DFT results

Within r2SCAN+rVV10, CrLi₄Se₂Br₃ (space group P3̄m1) is found to have a density of 4.15 g/cm^3, a ΔE vs. competing phases of 8 meV per atom and a cohesive energy of 3.49 eV per atom.

TlLuZr3S8 (space group P-3m1) was studied in r2SCAN+rVV10, where its density equals 4.15 g/cm^3, its ΔE vs. competing phases equals 33 meV per atom and its cohesive energy equals 5.54 eV per atom.